DFT results

CaZrTeO6 [P-31c]
functional: r²SCAN
hydrostatic pressure coefficient of the energy gap: 42.0 meV/GPa
computed slope of Eg versus the natural logarithm of volume: -3.79 eV
computed direct-gap volume deformation potential aV: -3.28 eV
incompressibility K: 90.2 GPa

Cs3Nb2Br9 [P63/mmc]
functional: r2SCAN+rVV10
maximum sphere-projected spin moment: 0.60 μB
energy of the lowest competing magnetic order relative to the lowest altermagnetic order: -175 meV per magnetic atom

GaPSe4 [P-42c]
functional: r2SCAN+SOC
valence-band spin splitting: 0.00 meV
energy separation of the spin-split conduction bands: 0.00 meV

Ba2HoCu3O6 [P4/mmm]
functional: r2SCAN+U
average net Bader charge per Ba atom: 1.53 e
average net Bader charge per Ho atom: 2.20 e
average net Bader charge per Cu atom: 0.86 e
average net Bader charge per O atom: -1.31 e

Hf2V3Ga [R-3m]
functional: r²SCAN
ρλ product along the least favorable axis: 12.0 ×10⁻¹⁶ Ω m²
current spin polarisation P: 7 %

Y3Pd4Sn4 [Immm]
functional: r²SCAN
Y-4d N(EF) per eV per Y atom: 0.65
Pd-4d N(EF) per eV per Pd atom: 0.24
Sn-5s N(EF) per eV per Sn atom: 0.026
Sn-5p N(EF) per eV per Sn atom: 0.33

RbSb2O4(PO4) [C2/c]
functional: r²SCAN
elastic tensor component C44: 59.8 GPa
elastic tensor component C55: 56.8 GPa
elastic tensor component C66: 56.2 GPa
elastic tensor component C15: 13.9 GPa
elastic tensor component C25: 2.0 GPa
elastic tensor component C35: -2.5 GPa

Ni8Ge2B3 [Pmmn]
functional: r²SCAN
imaginary part of the interband dielectric function at 3 eV: 12
imaginary part of the interband dielectric function at 5 eV: 9.5

SrRh4Sb2 [P42/mnm]
functional: r²SCAN
D(EF): 0.65 per eV per atom

Zr4Rh3Ge [Pm]
functional: r²SCAN
real permittivity ε′ at 633 nm: 2.2
ε2 at 633 nm: 24

LiAgMn2Cl6 [R3]
functional: r2SCAN+U
energy above the hull (EAH): 21 meV atom⁻¹
ρ: 3.36 g/cm^3

Cs2HfI5Cl [I4mm]
functional: r2SCAN+rVV10
E_f: -1.6 eV/atom

Ba2Sr6Ir [Fm-3m]
functional: r²SCAN
plasma frequency: 2.13 eV
Fermi velocity vF (rms): 3.47 ×10⁵ m/s
ρ·λ: 39.7 ×10⁻¹⁶ Ω m²
current spin polarisation P: -17 %

FrLi(NH2)2 [P6222]
functional: r²SCAN
energy separation between the two highest valence bands: 0.13 eV

Hf3TaRh2 [P4/mmm]
functional: r²SCAN
imaginary part of the interband dielectric function at 3 eV: 12
imaginary part of the interband dielectric function at 5 eV: 12

Cu2ZrSe3 [C2/m]
functional: r²SCAN
me*: 0.78 mₑ

YbCdGe [P-62m]
functional: r²SCAN
imaginary part of the interband dielectric function at 3 eV: 20
imaginary part of the interband dielectric function at 5 eV: 5.7

Rb2NbI5Cl [I4mm]
functional: r2SCAN+rVV10
antiferromagnetic ordering temperature: 7.9 K
molecular-field ordering temperature: 19 K
Curie–Weiss temperature: -19 K
total magnon bandwidth W_mag: 9.8 meV

Cs3KCu2As2 [Pm]
functional: r2SCAN+rVV10 shifted to the HSE06 gap
computed E_onset − Eg: 0.15 eV
lowest photon energy with direct absorption coefficient α_dir ≥ 10 μm⁻¹: 2.37 eV
direct optical absorption coefficient α at λ = 589 nm: 2.5 per μm
η_max of an ideal 0.5 μm thick solar cell (direct transitions only): 24.8 %

LaS2Br2 [C2/m]
functional: r2SCAN+rVV10
in-plane electron mass: 15 mₑ
electron density-of-states effective mass: 12 mₑ
effective density of states for electrons at T = 300 K: 1e+21 cm^-3
energy separation to the next conduction band: 1.64 eV
hole effective mass: 22 mₑ
in-plane hole effective mass m*h,∥: 20 mₑ

NaGdW2O8 [I-4]
functional: r²SCAN
electron density-of-states effective mass: 2.1 mₑ
effective density of states for electrons at T = 300 K: 7.9e+19 cm^-3
energy of the next same-spin conduction band above the lowest conduction band: 0.18 eV
separation between the spin-up and spin-down conduction band minima: 0.06 eV
hole effective mass: 3.5 mₑ
density of states effective mass of holes: 4.9 mₑ

GdIrGe2 [Immm]
functional: r²SCAN
Gd-5d N(EF) per eV per Gd atom: 0.38
Gd-4f N(EF) per eV per Gd atom: 0.034
Ir-5d N(EF) per eV per Ir atom: 0.30
Ge-4s N(EF) per eV per Ge atom: 0.022
Ge-4p N(EF) per eV per Ge atom: 0.19

PdAu8Zn2 [C2/m]
functional: r²SCAN
average Bader volume per Pd atom: 15.6 Å³
average Bader volume per Au atom: 18.1 Å³
average Bader volume per Zn atom: 11.2 Å³

Ba3Ca2As4 [C2/m]
functional: r2SCAN+rVV10
real permittivity ε′ at 633 nm: 13
ε2 at 633 nm: 2.8

LiAg2F4 [Fddd]
functional: HSE
computed bandgap Eg for a single spin orientation: 4.23 eV

Bi2CuSnS5 [Cmc21]
functional: r²SCAN
plasma frequency: 1.78 eV
Fermi velocity vF (rms): 2.88 ×10⁵ m/s
ρ·λ: 46.9 ×10⁻¹⁶ Ω m²
minimum plasma energy ħω_p: 1.62 eV
ħω_p (max): 1.99 eV
ρλ along the most favorable axis: 37.7 ×10⁻¹⁶ Ω m²

CsKRe2O8 [R-3m]
functional: r²SCAN
E_f: -2.0 eV/atom

FeB-type YPt
functional: r²SCAN
reflection dip wavelength λ_dip: 560 nm
reflectance at the dip: 42 %

SrLa2Ni [R3m]
functional: r²SCAN
E_f: -0.1 eV/atom

Zr8Pt3Ag [P4/mmm]
functional: r²SCAN
D(EF): 0.48 per eV per atom

YOsGeSi [P21/m]
functional: r²SCAN
Y-4d N(EF) per eV per Y atom: 0.43
Os-5d N(EF) per eV per Os atom: 0.35
Ge-4s N(EF) per eV per Ge atom: 0.027
Ge-4p N(EF) per eV per Ge atom: 0.18
Si-3p N(EF) per eV per Si atom: 0.12

Ba6As3S [P21/c]
functional: r2SCAN+rVV10
Ba-5d N(EF) per eV per Ba atom: 0.38
As-4s N(EF) per eV per As atom: 0.011
As-4p N(EF) per eV per As atom: 0.088
S-3p N(EF) per eV per S atom: 0.048